- NiAl (space group R-3m): PBE N(E) within ~0.2 eV of EF 0.410 states/eV per atom, average electron speed at the Fermi level 6.225 10⁵ m/s
- PtNiGeSi (space group Pmn21, #31), +2.4% biaxial strain parallel to (100), zero out-of-plane strain: SCAN (remark: doubtful: the k-mesh, or the interpolation on it, may be too coarse) N(E) within ~0.2 eV of EF 0.325 states/eV per atom
- Zr2HfSe6 (space group I4/mmm, #139), at 6 GPa: revTPSS N(E) within ~0.2 eV of EF 0.452 states/eV per atom
- MgReSbBi (space group I4/mmm), at 1 GPa: WC N(E) within ~0.2 eV of EF 0.775 states/eV per atom